DFT results

We ran HSE on Na2NiBr4 (space group Cmmm) and found that its calculated min. direct gap is 3.79 eV.
We ran GGA-PBE on AgF₁₂Mn₄ (space group Im3̄m, cubic) and found that its ΔHf is -2.27 eV per atom.
We ran GGA-PBE on La₂Pt₂Sn (space group P4/mbm, tetragonal) and found that its average volume per atom is 25.0 A^3/atom.
When As₂LiTe₂Ti₃ (space group R3̄m, rhombohedral) is calculated with r²SCAN+rVV10, the magnetic moment is 0.00 μB/atom.